{"compound": "IrGe(011) [Pnma]/Rh2O3(010) [Pbcn] stack", "method": "r2SCAN+rVV10 with HSE06 band edges", "remark": "this method failed a lab check: a barrier's change between two metals on one substrate", "electron barrier [eV]": 1.25, "hole barrier [eV]": 1.31}